{"compound": "AgGaTeSe", "space_group": "I212121", "method": "phonons at Γ and the response to a field (r²SCAN+rVV10)", "static permittivity, as AMSET was given it": 11.4, "polar phonon's effective energy [meV]": 22}
{"compound": "Si2TeS2", "space_group": "Cc", "method": "phonons at Γ and the response to a field (r²SCAN+rVV10)", "static permittivity, as AMSET was given it": 8.5, "polar phonon's effective energy [meV]": 35}
{"compound": "Cu2ZrSe3", "space_group": "C2/m", "method": "phonons at Γ and the response to a field (r²SCAN+rVV10)", "static permittivity, as AMSET was given it": 15.8, "polar phonon's effective energy [meV]": 26}
{"compound": "K3Cd2SbO6", "space_group": "C2/m", "system": "temperature: 300, bands: hse06, carriers: electrons, doping: 19", "method": "phonons at Γ and the response to a field (r²SCAN)", "static permittivity, as AMSET was given it": 10.1, "polar phonon's effective energy [meV]": 50}